Compound; Case; Theory; Remark; In 3d XPS binding energy shift vs. the mean over In atoms in the defect-free film [eV]
amorphous InGaZnO4 with a low mass density of 5.24 g cm⁻³; "In atom (with a share of the trapped electrons; neighbours O at 2.06, 2.14 and 2.17 Å; nearest metal In at 2.84 Å; 1.57 Å from the defect) at an O vacancy holding one H (charge -1; as H on metal; the missing O was bonded to 2 In and 1 Zn; nearest metals In at 1.6 Å, In at 1.8 Å, Zn at 2.2 Å, Zn at 2.6 Å and In at 3.4 Å)"; LAK ΔSCF on r²SCAN geometries; "not checked against measurements; a learned potential made the glass; metals trap two of the electrons, and in HSE06 such forms are almost never as stable as charge +1; without the cell's charged background, about 0.2 eV higher per unit of positive charge"; -0.48